r2SCAN meta-GGA gives an O atom (neighbours Zn at 1.89 Å (which has 5 O), Zn at 1.95 Å (3 O), In at 2.05 Å (6 O); 2.84 Å from the defect) at an O vacancy holding two H (charge 0; as two H on metals; the missing O was bonded to 3 In and 1 Zn; nearest metals In at 2.1 Å, In at 2.3 Å, Zn at 2.3 Å, In at 2.4 Å and Zn at 2.9 Å) in amorphous InGaZnO4 (remark: such values missed their lab check; a learned potential made the glass; includes a lasting rearrangement of the glass) an electric quadrupole coupling constant C_Q of the O-17 nucleus of 4.47 MHz and a η (EFG) of 0.61.